Q: What does r2SCAN+SOC give for Ba substituting for Y (15-fold site) in Y5Si3 (space group P63/mcm) (1 in 20)?
A: The DOS within ~0.4 eV of E$_F$ is 0.586 states/eV per atom.

Task: estimate the SOGGA result for Re substituting for Nb in Nb3S4 (space group P63/m) (1 in 12).
Answer: DOS within ~0.4 eV of E$_F$ 0.320 states/eV per atom

Task: estimate the r2SCAN result for a palladium substitutional on cobalt (PdCo) (next to 6 Co, 1 Ga and 6 Ge) in rhombohedral GaCo$_4$Ge$_3$ (space group R3, #146) (1 in 16).
Answer: DOS within ~0.4 eV of E$_F$ 0.412 states/eV per atom, spin polarization P close to the Fermi level -19.36 %, net magnetic moment of the simulation cell (spin only) 9.133 μB and max. atomic spin moment m$_s$ 0.896 μB

Task: estimate the r2SCAN result for Ba2ScPd4Sb3 (space group C222).
Answer: DOS within ~0.4 eV of E$_F$ 0.537 states/eV per atom

Q: What does r2SCAN+rVV10 give for a neutral germanium antisite on the titanium site (GeTi) in tetragonal Ni$_6$TiGe (space group P4/mmm, #123) (32-atom cell)?
A: The DOS within ~0.4 eV of E$_F$ is 0.629 states/eV per atom.

Q: What does PBEsol give for Pd substituting for Fe (next to 8 Fe) in Fe3Si (space group Fm-3m) (16.7% Pd)?
A: The DOS within ~0.4 eV of E$_F$ is 0.800 states/eV per atom, the spin polarization P close to the Fermi level is -22.58 %, the net magnetic moment of the simulation cell (spin only) is 10.51 μB and the max. atomic spin moment m$_s$ is 2.167 μB.

Q: What does HISS give for Bi substituting for Ge in ZrNiGe (space group P4/nmm) (1 in 8)?
A: The DOS within ~0.4 eV of E$_F$ is 0.283 states/eV per atom.

Q: What does HSEsol give for trigonal In$_3$AgRh$_2$La$_3$ (space group P31m, #157)?
A: The DOS within ~0.4 eV of E$_F$ is 0.543 states/eV per atom.

Q: What does r2SCAN+D3(BJ) give for a neutral tantalum vacancy defect (VTa) (8-fold site) in hexagonal Ta$_5$BGe$_3$ (space group P6$_3$/mcm, #193) (36-atom cell)?
A: The DOS within ~0.4 eV of E$_F$ is 0.375 states/eV per atom.

Q: What does rev-vdW-DF2 give for an arsenic substitutional on tin (AsSn) (next to 6 Nb and 6 Sn) in trigonal Nb$_3$TiC$_2$Sn$_2$ (space group P3m1, #156) (1 in 8)?
A: The DOS within ~0.4 eV of E$_F$ is 0.501 states/eV per atom.

Q: What does r2SCAN+D3(BJ) give for PtAg3 (space group Pm-3m) (remark: doubtful)?
A: The DOS within ~0.4 eV of E$_F$ is 0.255 states/eV per atom.

Q: What does WC give for tetragonal Ga$_2$Ni$_{12}$WTa (space group I4/mmm, #139)?
A: The DOS within ~0.4 eV of E$_F$ is 0.558 states/eV per atom.

Q: What does LDA give for Ni2UP2 (space group I4/mmm)?
A: The DOS within ~0.4 eV of E$_F$ is 1.359 states/eV per atom, the spin polarization P close to the Fermi level is 33.59 % and the max. atomic spin moment m$_s$ is 1.083 μB.

Task: estimate the WC result for a hafnium substitutional on yttrium (HfY) in trigonal AlPt$_2$Y$_3$Mg$_3$ (space group P31m, #157) (1 in 9).
Answer: DOS within ~0.4 eV of E$_F$ 0.664 states/eV per atom

Task: estimate the LDA result for ZrCo5NiSi6 (space group Cmm2).
Answer: DOS within ~0.4 eV of E$_F$ 0.660 states/eV per atom

Task: estimate the r2SCAN+rVV10 result for an iron substitutional on chromium (FeCr) (12-fold site) in cubic Cr$_{23}$C$_6$ (space group Fm$\bar{3}$m, #225) (1 in 23).
Answer: DOS within ~0.4 eV of E$_F$ 0.750 states/eV per atom

Task: estimate the PBEsol result for a cadmium substitutional on technetium ($\mathrm{Cd_{Tc}}$) in B2 TcV (1 in 16).
Answer: DOS within ~0.4 eV of E$_F$ 0.621 states/eV per atom

Q: What does PBEsol give for a tin substitutional on copper (SnCu) (site 2 of 2) in famatinite Cu$_3$SbS$_4$ (space group I$\bar{4}$2m, #121) (1 in 12)?
A: The DOS within ~0.4 eV of E$_F$ is 0.396 states/eV per atom.

Q: What does PBEsol give for a zirconium substitutional on strontium (ZrSr) (site 1 of 2) in rhombohedral Sn$_3$Sr (space group R$\bar{3}$m, #166) (1 in 8)?
A: The DOS within ~0.4 eV of E$_F$ is 0.500 states/eV per atom.

Q: What does TM give for monoclinic Ga$_3$Cu$_2$Zr$_2$ (space group P2$_1$/m, #11)?
A: The DOS within ~0.4 eV of E$_F$ is 0.373 states/eV per atom.

Task: estimate the HSE06 result for a germanium substitutional on bismuth (GeBi) in orthorhombic Sc$_2$SbBi (space group Pbcm, #57) (1 in 8).
Answer: DOS within ~0.4 eV of E$_F$ 0.135 states/eV per atom

Q: What does r2SCAN give for a niobium substitutional on hafnium (NbHf) (site 1 of 2) in tetragonal ordered Hf$_{0.75}$Zr$_{0.25}$C (space group P4/mmm, #123) (1 in 12)?
A: The DOS within ~0.4 eV of E$_F$ is 0.138 states/eV per atom.

Task: estimate the HISS result for a neutral boron vacancy defect (VB) in monoclinic Ir$_2$Ca$_3$B (space group C2/c, #15) (24-atom cell).
Answer: DOS within ~0.4 eV of E$_F$ 0.334 states/eV per atom

Q: What does LDA give for L12 TiPt3 (space group Pm-3m)?
A: The DOS within ~0.4 eV of E$_F$ is 0.807 states/eV per atom.